[r²SCAN+rVV10] CaAs2P [P-1], (1-10) surface: surface energy = 0.71 J/m2
[r2SCAN] hexagonal WC [P-6m2], (20-21) surface: surface energy = 3.93 J/m2; vs experiment: WC (P-6m2): mean surface energy 2.8 J/m²
[r²SCAN+rVV10] AlTh2 [I4/mcm], (110) facet: surface energy = 1.54 J/m2
[r2SCAN] IrGe4 [P3121], (11-20) surface: surface energy = 1.07 J/m2
[r2SCAN] Cu8Ni [I4/mmm], (301) facet, spin polarisation off: surface energy = 1.67 J/m2
[r2SCAN] Ag2GeHgS3Se [Pc], (110) facet: surface energy = 0.21 J/m2
[r2SCAN] B4Ta2Zr [Immm], (100) facet: surface energy = 3.39 J/m2
[r2SCAN] GaMnNi2 [I4/mmm], (100) facet: surface energy = 1.92 J/m2